DFT-r2SCAN run on monoclinic SiGeO4 (space group P21/c, no. 14), +1.5% (001) biaxial strain finished: lattice parameter along the a axis = 5.181 angstrom, lattice constant b = 4.373 angstrom, unit-cell parameter c = 5.093 angstrom, density ρ = 5.219 g cm⁻³, mean nearest-neighbour (NN) spacing = 1.785 angstrom, shortest O nearest-neighbour distance = 1.767 angstrom
DFT-r2SCAN run on cubic Mn4AuNi3O12 (manganese gold nickel oxide) (space group Im-3, no. 204) finished: net spin moment = 0.85 Bohr magnetons per atom
PBE+D3(BJ) run on monoclinic W2V2S3Se5 (space group Pm, no. 6) finished: mean distance between the vanadium site and the 6 closest atoms = 2.438 angstrom
TPSS run on hexagonal La2TaNbN4 (lanthanum tantalum niobium nitride) (space group P-6m2, no. 187) finished: density of states N(E) averaged over approximately EF ± 0.2 eV = 0.152 states/eV per atom
DFT-PBEsol run on trigonal CoNiSi (cobalt nickel silicide) (space group P3m1, no. 156) finished: atomic volume = 10.4 Å3/atom
PET-MAD-S 1.6 (machine-learned potential) run on SnSi4C5 (space group P3m1) finished: VRH shear modulus G = 148.8 GPa, Young's modulus E in the Hill approximation = 356.0 GPa, elastic stiffness coefficient c11 = 417.3 GPa, elastic stiffness coefficient c12 = 102.5 GPa, elastic stiffness coefficient c13 = 59.19 GPa, elastic stiffness coefficient c33 = 484.1 GPa
WC run on trigonal NbZr2O6 (niobium zirconium oxide) (space group P-3m1, no. 164), +1.2% (0001) biaxial strain (remark: doubtful: the average over energy may be far from the value at the Fermi level itself, and can even change the other way) finished: density of states N(E) averaged over approximately EF ± 0.2 eV = 0.681 states/eV per atom
MACE-MPA-0 (machine-learned potential) run on hexagonal La4MgOS6 (space group P63mc, no. 186), uniaxial strain ∥ [0001]: +2% finished: atomic volume = 22.6 Å3/atom
DFT-PBEsol run on GaBi (space group R-3m) finished: density of states N(E) averaged over approximately EF ± 0.2 eV = 0.543 states/eV per atom
MACE-MPA-0 (machine-learned potential) run on Ta3Nb3Sn2 (space group Pmm2) finished: lowest zone-center optical phonon frequency (negative if imaginary) = 61.62 cm-1
DFT (LDA) run on Al6N2As3Sb (space group P3m1) finished: density ρ = 3.976 g cm⁻³, mean nearest-neighbour (NN) spacing = 2.177 angstrom, lattice parameter along the a axis = 3.717 angstrom, unit-cell parameter c = 18.73 angstrom
DFT-PBE run on monoclinic AlCu2InO4 (aluminum copper indium oxide) (space group P2/m, no. 10) (remark: doubtful) finished: direction-averaged hole mass mh (harmonic mean) = 1.213 m₀
MACE-MPA-0 (machine-learned potential) run on rhombohedral InGa3O6 (indium gallium oxide) (space group R-3, no. 148), R-3 atomic arrangement with 50% mixed pairs finished: ΔEf = -1.89 eV atom⁻¹
DFT-r2SCAN run on rutile SnO2 (space group P42/mnm, no. 136), uniaxial strain ∥ [001]: +3% finished: lowest zone-center optical phonon frequency (negative if imaginary) = 125.7 cm-1
DFT-PBE run on orthorhombic IrPtO4 (iridium platinum oxide) (space group Pmmm, no. 47), -1.5% (001) biaxial strain finished: atomic volume = 10.9 Å3/atom
WC run on WAl5 (space group P6322) finished: ΔEf = -0.16 eV atom⁻¹
DFT-PBEsol run on cubic Ni2InSb (nickel indium antimonide) (space group Fm-3m, no. 225), at a pressure of 4 GPa finished: atomic volume = 15.2 Å3/atom
rSCAN run on TaRuC2 (space group P-6) finished: density of states N(E) averaged over approximately EF ± 0.4 eV = 0.436 states/eV per atom
PBE+D3(BJ) run on rhombohedral BiAlSe3 (bismuth aluminum selenide) (space group R3c, no. 161) (remark: without LO-TO splitting) finished: top zone-centre optical mode = 292 cm-1
DFT (LDA) run on tetragonal TiNbN2 (titanium niobium nitride) (space group I41/amd, no. 141) (remark: doubtful: it includes the strain energy of another functional's geometry) finished: ΔEf = -1.81 eV atom⁻¹
PBE+D3(BJ) run on ZrS3 (space group P21/m) (remark: doubtful) finished: static k value = 11.2
DFT-PBEsol run on Au4CoIn2Sn (space group Pmm2) finished: density of states N(E) averaged over approximately EF ± 0.2 eV = 0.792 states/eV per atom, spin polarization ratio near the Fermi energy = -57.96 %, largest local magnetic moment (spin contribution) = 1.797 μ_B
DFT-r2SCAN run on orthorhombic Ba3SrHf2O8 (barium strontium hafnium oxide) (space group Amm2, no. 38) finished: density ρ = 7.186 g cm⁻³, mean nearest-neighbour (NN) spacing = 2.226 angstrom, lattice parameter along the a axis = 5.848 angstrom, lattice constant b = 5.848 angstrom, unit-cell parameter c = 13.30 angstrom, mean distance between the hafnium site and the 6 closest atoms = 2.077 angstrom
MACE-MPA-0 (machine-learned potential) run on trigonal BeMn2S2Se (space group P3m1, no. 156) (remark: not the ground state) finished: B0 = 37 GPa
PET-OMat-S (machine-learned potential) run on tetragonal LiMgAs (lithium magnesium arsenide) (space group P4/nmm, no. 129) finished: elastic stiffness coefficient c44 = 48.13 GPa
DFT-PBEsol run on monoclinic HgZnGa4S8 (mercury zinc gallium sulfide) (space group C2, no. 5), at a pressure of 6 GPa finished: calculated Eg = 1.77 eV
DFT-PBEsol run on rhombohedral Li-In compound LiIn (space group R-3m, no. 166) (remark: doubtful) finished: average vF = 8.435 10⁵ m/s
DFT-r2SCAN run on Sb2Se2Te, sheet finished: lowest zone-center optical phonon frequency (negative if imaginary) = 47.99 cm-1
TPSS run on cubic CuSiC (space group F-43m, no. 216) finished: density of states N(E) averaged over approximately EF ± 0.2 eV = 0.497 states/eV per atom, average vF = 6.421 10⁵ m/s
DFT-PBEsol run on NbRu2Al (space group Fm-3m) finished: Poisson's ratio from the Hill-averaged bulk and shear moduli = 0.284, longitudinal sound speed in the polycrystalline material = 6.702 km/s, polycrystalline shear wave velocity = 3.678 km/s, θD from elastic constants = 502.4 K
DFT-PBE run on Sc3AlO6 (space group Cm), -1.6% uniaxial strain along [010] finished: atomic volume = 11.5 Å3/atom
rigid-ion Morse (force field) run on orthorhombic GeSi3O8 (space group Pmmm, no. 47), +1.6% (001) biaxial strain finished: atomic volume = 8.8 Å3/atom